First-principles data

r2SCAN+rVV10 gives C₁₇H₁₄O₃ (P1̄) an electrons per atom (filled shells, C 2p) of 2.7, a band centre from the valence band top (filled shells, C 2p) of -5.13 eV, an electrons per atom (filled shells, H 1s) of 0.7, a band centre from the valence band top (filled shells, H 1s) of -5.84 eV, an electrons per atom (filled shells, O 2p) of 4.3 and a band centre from the valence band top (filled shells, O 2p) of -4.26 eV.
r2SCAN predicts that LaMg2Pd2Sn2 (R-3m) has an electrons per atom (filled shells, La 5d) of 2.1, a band centre from the Fermi level (filled shells, La 5d) of -2.02 eV, an electrons per atom (filled shells, La 4f) of 0.1, a band centre from the Fermi level (filled shells, La 4f) of -1.25 eV, an electrons per atom (filled shells, Pd 4d) of 9.5 and a band centre from the Fermi level (filled shells, Pd 4d) of -2.98 eV.
r2SCAN predicts that Pd₂NiTe₄ (C2/m) has an electrons per atom (filled shells, Te 5p) of 4.2 and a band centre from the Fermi level (filled shells, Te 5p) of -3.81 eV.
r2SCAN+rVV10 gives C₁₀H₈BrNO₃ (P2₁) an electrons per atom (filled shells, C 2p) of 2.7, a band centre from the valence band top (filled shells, C 2p) of -5.39 eV, an electrons per atom (filled shells, H 1s) of 0.7, a band centre from the valence band top (filled shells, H 1s) of -5.96 eV, an electrons per atom (filled shells, O 2p) of 4.4 and a band centre from the valence band top (filled shells, O 2p) of -3.57 eV.
r2SCAN+rVV10 gives Bi₄Y₅Te (I4/m) an electrons per atom (filled shells, Y 4d) of 2.0, an electrons per atom (filled shells, Bi 6s) of 1.6, a band centre from the Fermi level (filled shells, Bi 6s) of -11.33 eV, an electrons per atom (filled shells, Bi 6p) of 3.9, a band centre from the Fermi level (filled shells, Bi 6p) of -2.78 eV and an electrons per atom (filled shells, Te 5s) of 1.7.
r2SCAN gives aluminium phosphate (I4̄) an electrons per atom (filled shells, Al 3p) of 0.7, a band centre from the valence band top (filled shells, Al 3p) of -4.18 eV, an electrons per atom (filled shells, P 3p) of 1.1, a band centre from the valence band top (filled shells, P 3p) of -5.00 eV, an electrons per atom (filled shells, O 2p) of 5.1 and a band centre from the valence band top (filled shells, O 2p) of -2.50 eV.
r2SCAN predicts that Sn₂InCu₂ (C2/c) has an electrons per atom (filled shells, Sn 5s) of 1.6, a band centre from the Fermi level (filled shells, Sn 5s) of -7.03 eV, an electrons per atom (filled shells, Sn 5p) of 2.6 and a band centre from the Fermi level (filled shells, Sn 5p) of -2.97 eV.
r2SCAN predicts that Y₂BaGe₃O₁₀ (P2₁/m) has an electrons per atom (filled shells, Ba 5p) of 5.9, a band centre from the valence band top (filled shells, Ba 5p) of -10.10 eV, an electrons per atom (filled shells, Y 4d) of 1.1, a band centre from the valence band top (filled shells, Y 4d) of -2.38 eV, an electrons per atom (filled shells, Ge 4s) of 0.5 and a band centre from the valence band top (filled shells, Ge 4s) of -6.64 eV.
r2SCAN+rVV10 gives ZnLa₃N (Pm3̄m) an electrons per atom (filled shells, N 2p) of 3.9 and a band centre from the Fermi level (filled shells, N 2p) of -2.97 eV.
r2SCAN+rVV10 predicts that YLa₃As₄ (Cmmm) has an electrons per atom (filled shells, La 5d) of 1.9, an electrons per atom (filled shells, La 4f) of 0.2, a band centre from the Fermi level (filled shells, La 4f) of -1.25 eV, an electrons per atom (filled shells, Y 4d) of 1.8, an electrons per atom (filled shells, As 4s) of 1.6 and a band centre from the Fermi level (filled shells, As 4s) of -9.70 eV.
r2SCAN+U gives BiNiAtO6 (P-31c) an electrons per atom (filled shells, Bi 6s) of 1.8, a band centre from the valence band top (filled shells, Bi 6s) of -8.50 eV, an electrons per atom (filled shells, Bi 6p) of 1.1, a band centre from the valence band top (filled shells, Bi 6p) of -4.46 eV, an electrons per atom (filled shells, Ni 3d) of 8.2 and a band centre from the valence band top (filled shells, Ni 3d) of -2.98 eV.
r2SCAN predicts that AuV₁₅ (Pmmm) has an electrons per atom (filled shells, V 3d) of 4.0, a band centre from the Fermi level (filled shells, V 3d) of -1.41 eV, an electrons per atom (filled shells, Au 5d) of 9.4 and a band centre from the Fermi level (filled shells, Au 5d) of -6.16 eV.
r2SCAN+rVV10 gives CaSrS₂ (P4/nmm) an electrons per atom (filled shells, S 3p) of 5.5 and a band centre from the valence band top (filled shells, S 3p) of -1.25 eV.
r2SCAN gives Sn₂Ga₃IrSc₃ (P6̄2m) an electrons per atom (filled shells, Sc 3d) of 1.9, a band centre from the Fermi level (filled shells, Sc 3d) of -2.30 eV, an electrons per atom (filled shells, Ir 5d) of 8.0, a band centre from the Fermi level (filled shells, Ir 5d) of -3.40 eV, an electrons per atom (filled shells, Ga 4s) of 1.1 and a band centre from the Fermi level (filled shells, Ga 4s) of -7.36 eV.
r2SCAN predicts that PtRh₆Fe (P6̄m2) has an electrons per atom (filled shells, Fe 3d) of 6.4, a band centre from the Fermi level (filled shells, Fe 3d) of -3.82 eV, an electrons per atom (filled shells, Rh 4d) of 8.2, a band centre from the Fermi level (filled shells, Rh 4d) of -3.00 eV, an electrons per atom (filled shells, Pt 5d) of 8.8 and a band centre from the Fermi level (filled shells, Pt 5d) of -4.25 eV.
r2SCAN predicts that Fe2VGa (P4/mmm) has an electrons per atom (filled shells, Ga 4p) of 2.6 and a band centre from the Fermi level (filled shells, Ga 4p) of -4.01 eV.
r2SCAN+rVV10 gives NH₄OsCl₆ (P1̄) an electrons per atom (filled shells, Cl 3p) of 5.3 and a band centre from the valence band top (filled shells, Cl 3p) of -2.21 eV.
r2SCAN gives FeAgCa₂O₃Se (P4/nmm) an electrons per atom (filled shells, Se 4p) of 5.1 and a band centre from the valence band top (filled shells, Se 4p) of -2.30 eV.
r2SCAN predicts that InZn₄Zr₅ (P4/mmm) has an electrons per atom (filled shells, Zr 4d) of 3.4, a band centre from the Fermi level (filled shells, Zr 4d) of -1.85 eV, an electrons per atom (filled shells, Zn 3d) of 9.9, a band centre from the Fermi level (filled shells, Zn 3d) of -7.45 eV, an electrons per atom (filled shells, In 5s) of 1.1 and a band centre from the Fermi level (filled shells, In 5s) of -6.36 eV.
r2SCAN+rVV10 gives Ga₅CuTe₈ (P4̄2m) an electrons per atom (filled shells, Cu 3d) of 9.8, a band centre from the valence band top (filled shells, Cu 3d) of -2.01 eV, an electrons per atom (filled shells, Ga 4s) of 1.2, a band centre from the valence band top (filled shells, Ga 4s) of -7.37 eV, an electrons per atom (filled shells, Ga 4p) of 1.9 and an electrons per atom (filled shells, Te 5s) of 1.7.
r2SCAN+rVV10 gives C6H10N2S2 (C2/c) an electrons per atom (filled shells, S 3p) of 4.3 and a band centre from the valence band top (filled shells, S 3p) of -1.64 eV.
r2SCAN gives RhNiCa₂Sb₂ (Ibam) an electrons per atom (filled shells, Sb 5p) of 4.2 and a band centre from the Fermi level (filled shells, Sb 5p) of -3.23 eV.
r2SCAN+rVV10 gives Bi₂Zr₃Sb (Cmcm) an electrons per atom (filled shells, Sb 5s) of 1.5, a band centre from the Fermi level (filled shells, Sb 5s) of -9.74 eV, an electrons per atom (filled shells, Sb 5p) of 3.6 and a band centre from the Fermi level (filled shells, Sb 5p) of -3.06 eV.
r2SCAN predicts that CuIr₃Hf₄ (Pmm2) has an electrons per atom (filled shells, Hf 5d) of 3.0, a band centre from the Fermi level (filled shells, Hf 5d) of -2.85 eV, an electrons per atom (filled shells, Ir 5d) of 7.9, a band centre from the Fermi level (filled shells, Ir 5d) of -3.30 eV, an electrons per atom (filled shells, Cu 3d) of 9.6 and a band centre from the Fermi level (filled shells, Cu 3d) of -3.60 eV.